Calculated properties

compound	space group	system	functional	remark	result
Ag2V3S6Te(10-10) surface	No. 189	14.1-Å-thick slab	HSE06	doubtful: it includes the strain energy of another functional's geometry	E_surf 0.89 J m⁻²
NbMoSn4	No. 140	Al atom occupying a Sn lattice site (AlSn), 6.25% Al substitution	HISS	-	average DOS within approximately ±0.4 eV of the Fermi level 0.439 states/eV per atom
Ga4BAs4Sb	R3m	(11-20) surface, 3.9 Å film	HSE06	-	valence band maximum below the vacuum level 5.73 eV
InGaSe2	No. 187	Cl atom occupying a Se lattice site (ClSe) (site 2 of 4), substituted fraction x = 1/24	PET-OMat-S+D3(BJ) (machine-learned potential)	-	substitutional energy -0.06 eV
PtSbSe	Pmn21	(010) surface, 10.3 Å film	r²SCAN+SOC	-	WF 4.44 eV
Si2Te2I	P-1	Ge substituting for Si (next to 1 Si and 3 Te), 1 in 12	rVV10	-	lattice parameter a 6.972 angstrom; unit-cell parameter b 7.484 angstrom; lattice constant c 7.805 angstrom; avg. dopant–NN distance (4 neighbors) 2.595 angstrom; volumetric strain based on volume per atom 0.392 %
Ca2Ni(001) surface	No. 63	9.9-Å-thick slab	LDA	doubtful: it includes the strain energy of another functional's geometry	E_surf 0.79 J m⁻²
Al4Hf2ZrC6	No. 160	Si atom occupying a C lattice site (SiC) (site 2 of 6), substituted fraction x = 1/24	PET-MAD-S 1.6 (machine-learned potential)	-	substitutional energy 3.68 eV
OsClBr3	Cc	neutral Cl-on-Br antisite (site 2 of 3), 30-atom cell	r²SCAN+rVV10	-	mean outward relaxation of the nearest neighbours around the defect -0.008 angstrom; maximum atomic displacement in the host lattice 0.025 angstrom
Ca2LaFeO6	R-3	neutral La-on-Ca antisite, 40-atom cell, from the pure elements	r2SCAN	not the ground state; doubtful	E_f -2.21 eV
InGa2AlSb4	No. 115	neutral missing Ga atom (VGa), 32-atom cell, chemical potentials of the pure elements	HSE06	doubtful: it includes the strain energy of another functional's geometry	E_f 2.96 eV
BeCd2Zn5Te8	No. 160	neutral missing Te atom (VTe) (site 6 of 8), 48-atom simulation cell	HSE06	-	theoretical widest band gap in the vicinity of the Fermi level 1.508 eV; theoretical gap between the highest occupied and lowest unoccupied levels 1.508 eV
Pt2Ni3	No. 166	Au atom occupying a Pt lattice site (AuPt), 25% Au substitution	r2SCAN	-	average DOS within approximately ±0.4 eV of the Fermi level 0.899 states/eV per atom; electron spin polarization in an energy window around E_F -63.62 %; total spin magnetic moment of the cell 5.686 Bohr magnetons; max. atomic spin moment m_s 0.975 Bohr magnetons
W2MoSe3STe2	Cm	-	r²SCAN+D3(BJ)	-	E_form -0.53 eV/atom
Cd7S6Se	No. 160	neutral missing S atom (VS) (site 4 of 6), 42-atom simulation cell	HSE06	-	theoretical widest band gap in the vicinity of the Fermi level 1.841 eV; theoretical gap between the highest occupied and lowest unoccupied levels 1.841 eV
Y5Ge3	No. 69	neutral missing Ge atom (VGe) (9-fold site), 32-atom simulation cell, Y-rich chemical potentials	PET-MAD-S 1.6 (machine-learned potential)	-	E_f 0.65 eV